Simulation summary

trigonal Ge$_{2}$Sc$_{2}$Te$_{5}$ (P-3m1) / LDA / electron effective mass 0.57 m_e
trigonal CdZn$_{2}$S$_{2}$Se (P3m1) / PBE / electron effective mass 0.11 m_e